Computed values

B3LYP-D4/C-PCM with 12 explicit outer waters run on aqueous [In(C3H7NO2)(OH)(H2O)4]²⁺, octahedral, singlet, ligand bound by 1 carboxyl O, protonated at amine N; ligand, in any protonation state: β-alaninate finished: average In–O bond distance for coordinated carboxy groups = 2.184 Å, mean In–O(hydroxido) bond length = 2.116 Å, average indium–water bond length = 2.219 Å, nHB donated to outer-shell waters = 8, number of hydrogen bonds accepted from outer-sphere water molecules = 4